Computed values

crystal & theory & r_Ti–H (new bond in product 1) [Å] & Ti–H Mayer bond order in the first product (new bond) & Ti Hirshfeld charge (first product) [e] & new B–F bond length in the second product [Å] & MBO of the newly formed B–F bond in product 2 & Hirshfeld charge of the boron atom in the second product [e] \\
\hline
homogeneous gas reaction in which TiHF3 and BH3 swap ligands to yield TiH2F2 and BH2F & ωB97X-D3(BJ) & 1.68 & 0.97 & 0.68 & 1.32 & 1.21 & 0.26 \\